Calculations on Pb2BiTaO6 in Amm2 (-1.5% biaxial strain in the (100) plane) with PBEsol yield a calculated band gap of 1.2 eV.